Computed values

TiSi (Cmmm, No. 65), neutral Ti vacancy (V(Ti)), 32-atom cell, Si-rich / DFT-LDA (remark: doubtful: it includes the strain energy of another functional's geometry) / ΔEf: 0.6 eV